Computed values

formula, space group, case, functional, remark, volume [Å³/atom]
Ta3Mo5, Imm2, at 4 GPa, r2SCAN meta-GGA, -, 16.1
C3I3Sb3, R-3c, P = 3 GPa, rVV10, -, 29.4
RbTaCl6, R-3m, -, HSE06 hybrid DFT, doubtful: two programs disagree under PBEsol, 31.5
SrCaSnPbTe4, P2/m, uniaxial [010] strain of +2%, r2SCAN meta-GGA, -, 35.0